First-principles data

compound, symmetry, case, theory, enthalpy of formation [eV per atom]
La₈CsSb₄, P4/mmm, spin-unpolarized, GGA-PBE, -0.6
InHf₂N, P6₃/mmc, -, r²SCAN, -1.1